r2SCAN+rVV10 gives the reaction Ta-O + H2O → Ta-OH + H-O of one molecule with one Ta-O bond in a-Ta2O5 (molecular precursor state at one 139° Ta–O–Ta bridge selected for a low transition state, bond to be broken 2.06 Å, 5 O on the attacked Ta, 2 Ta on the leaving O) (remark: a learned potential made the glass; other bonds change too) a Ta–O distance for the scissile bond (attacked to departing atom) of 2.08 Å, a Ta–O distance (attacked atom to the molecule's O) of 2.87 Å, a distance between the O of the molecule and the transferred H of 0.98 Å and an interatomic distance between the departing O and the migrating H of 2.25 Å.